Relaxed structures from a DFT study of these cases:
- tetrakis(dimethylamido)hafnium adsorbed on bare NiSi(010), in the setting Pnma, whose b is the shortest axis
- the reaction Hf(NMe2)4 → Hf(NMe2)3* + NMe2* (with further changes of bonds; Hf(NMe2)4 = tetrakis(dimethylamido)hafnium) on bare NiSi(010), in the setting Pnma, whose b is the shortest axis
- the reaction Hf(NMe2)4 → C8H23HfN4* + H* (by C-H scission; Hf(NMe2)4 = tetrakis(dimethylamido)hafnium) on bare NiSi(010), in the setting Pnma, whose b is the shortest axis

They can include metastable forms and reference structures, such as a clean host or a free molecule. Learned potentials proposed many of the starting structures, and made any amorphous part.

A slab (C8H24HfN4Ni40Si40), relaxed in r2SCAN+rVV10 with the first 32 atoms held:
117
Lattice="10.1792 0 0 0 11.0949 0 0 0 30" pbc="T T F"
Si 4.181 0.468 6
Si 9.271 0.468 6
Si 1.636 2.305 6
Si 6.726 2.305 6
Ni 5.048 3.819 6
Ni 10.138 3.819 6
Ni 2.504 4.502 6
Ni 7.593 4.502 6
Si 4.181 6.016 6
Si 9.271 6.016 6
Si 1.636 7.853 6
Si 6.726 7.853 6
Ni 5.048 9.367 6
Ni 10.138 9.367 6
Ni 2.504 10.049 6
Ni 7.593 10.049 6
Ni 2.586 1.046 7.674
Ni 7.676 1.046 7.674
Ni 0.041 1.728 7.674
Ni 5.131 1.728 7.674
Si 3.453 3.242 7.674
Si 8.543 3.242 7.674
Si 0.908 5.079 7.674
Si 5.998 5.079 7.674
Ni 2.586 6.593 7.674
Ni 7.676 6.593 7.674
Ni 0.041 7.276 7.674
Ni 5.131 7.276 7.674
Si 3.453 8.79 7.674
Si 8.543 8.79 7.674
Si 0.908 10.626 7.674
Si 5.998 10.626 7.674
Si 4.176 5.819 9.166
Si 9.269 5.818 9.17
Si 1.623 8.045 9.167
Si 6.719 8.052 9.171
Ni 10.124 3.702 9.347
Ni 2.463 4.383 9.341
Si 4.155 0.591 9.427
Si 9.25 0.588 9.422
Si 1.633 2.183 9.442
Si 6.713 2.19 9.434
Ni 5.019 3.703 9.399
Ni 7.557 4.386 9.367
Ni 5.009 9.499 9.381
Ni 10.098 9.489 9.371
Ni 2.475 10.165 9.402
Ni 7.569 10.171 9.391
Ni 2.573 6.595 10.549
Ni 7.673 6.612 10.571
Ni 0.036 7.241 10.575
Ni 5.123 7.265 10.564
Si 0.885 5.136 10.887
Si 5.962 5.194 10.875
Si 3.416 8.683 10.873
Si 8.518 8.695 10.874
Ni 0.025 1.693 11.227
Si 3.378 3.307 11.187
Si 8.666 3.34 11.168
Si 0.907 10.608 11.171
Si 5.987 10.627 11.192
Ni 2.543 1.107 11.318
Ni 7.652 1.108 11.286
Ni 5.051 1.701 11.254
Si 6.662 2.85 12.43
Ni 10.11 8.939 12.439
Ni 4.998 8.955 12.441
Ni 4.932 4.219 12.531
Ni 2.441 4.983 12.515
Ni 7.576 4.973 12.455
Si 4.239 6.453 12.534
Si 1.708 7.467 12.478
Si 6.797 7.482 12.517
Ni 7.523 9.709 12.528
Ni 10.098 4.239 12.629
Si 9.363 6.457 12.571
Ni 2.417 9.726 12.553
Si 9.251 0.071 12.704
Si 4.11 0.088 12.779
Si 1.598 2.715 12.828
H 9.272 2.542 14.327
H 4.063 2.728 14.381
N 9.643 0.456 14.489
N 4.182 0.614 14.554
H 5.689 2.096 14.721
Hf 1.814 0.49 14.785
H 2.937 8.662 14.815
H 7.884 1.583 14.867
C 8.973 1.694 14.946
C 4.621 1.968 14.933
H 9.581 9.507 15.091
H 4.753 9.728 15.073
H 8.002 10.31 15.052
C 9.064 10.443 15.299
H 6.021 10.943 15.26
H 0.844 3.508 15.396
C 4.949 10.753 15.383
H 1.643 7.9 15.734
C 2.423 8.674 15.779
H 9.235 1.895 15.987
H 4.463 2.121 16.001
N 1.852 9.982 16.062
N 1.836 1.869 16.305
C 1.422 3.266 16.284
H 2.296 3.934 16.293
H 9.146 10.688 16.359
H 4.685 10.874 16.437
H 3.142 8.382 16.559
H 0.817 3.502 17.172
H 0.462 9.137 17.404
C 1.227 9.925 17.373
H 2.98 0.649 17.606
C 2.525 1.637 17.568
H 0.752 10.87 17.633
H 3.317 2.384 17.72
H 1.965 9.686 18.153
H 1.838 1.734 18.421
